DFT results

## Hf5Al3C (P63/mcm)
r2SCAN results
density: 10.09 g/cm³
energy above competing phases: 71 meV/atom
cohesive energy: 6.10 eV/atom
states at Fermi level: 0.67 per eV per atom

## hexagonal Ga4Nb5 (10-10) (P6_3/mcm, hexagonal)
LDA results
work function: 4.9 eV

## orthorhombic La2NiSn4 (111) (Amm2, orthorhombic), without spin polarization
r2SCAN results
surface energy: 0.9 J/m2

## Gd2O2Te (I4/mmm)
r2SCAN results
bulk modulus: 82 GPa